DFT results

Q: What does PBEsol, harmonic give for CdNi6MgN2 (space group No. 225)?
A: The highest Γ-point phonon frequency without LO-TO splitting (PBEsol) is 598 1/cm, the PBEsol-calculated frequency of the lowest-lying cell-doubling phonon (negative for an unstable mode) is 80 1/cm and the upper edge of the PBEsol phonon spectrum is 601 1/cm.